the surface reaction HCHO_ads → HCO_ads + H_ads on Ru(0001) with 9.8 × 10¹⁴ cm⁻² of preadsorbed CO (slab area 1.02 × 10⁻¹⁴ cm² per cell) was studied in optB88-vdW//rev-vdW-DF2 (remark: the same calculation in rev-vdW-DF2 missed its lab check on clean surfaces' barriers; any barrier to entering the layer is left out), where its TS energy vs. gas-phase reactant equals -0.65 eV.